r2SCAN predicts that HfRhSn in F-43m has a states at the Fermi level of 1.19 per eV per atom.
r²SCAN+U predicts that Sr6ScCr(BO3)6 in R-3 has an electrons per atom (filled shells, O 2p) of 5.1 and a band centre from the valence band top (filled shells, O 2p) of -2.92 eV.
r2SCAN predicts that Cu3MnSe4 in I-42m has a volume of 21.0 Å³ per atom.
HSE06 gives Rh2Se3 in P-31c a computed band gap of 0.00 eV.
r2SCAN gives TaPt3Cu in C2/c a states at the Fermi level per eV per atom of its element (Ta 5d) of 0.66, a states at the Fermi level per eV per atom of its element (Pt 5d) of 0.33 and a states at the Fermi level per eV per atom of its element (Cu 3d) of 0.14.
r2SCAN predicts that Sr8PtIn2 in C2/m has a net spin moment (with spin-orbit coupling) of 0.50 μB per formula unit.
r2SCAN gives NbCrPt6 in P4/mmm a log moment slope with log volume of 0.29 and a hydrostatic bulk modulus of 247 GPa.
r2SCAN predicts that TaNb2Ir in Ama2 has a field gradient Vzz (Ta) of 14.9 ×10²¹ V/m², a field gradient's asymmetry (Ta) of 0.20, a quadrupole coupling size (Ta) of 1140 MHz and a highest NQR line (Ta) of 243 MHz.